First-principles data

## orthorhombic Si$_2$SrZn (space group Cmcm)
r²SCAN results
universal anisotropy index A^U: 0.47

## orthorhombic AsCaOSc (space group Pmma)
r2SCAN shifted to the HSE06 gap results
direct-transition absorption onset at α = 10 × 10⁴ cm⁻¹: 2.41 eV